Crystal  Symmetry  System  Method  Remark  Valence band maximum below the vacuum level [eV]
BiSbSe2Te  R3m  sheet, 2 layers  DFT-PBEsol  doubtful  5.3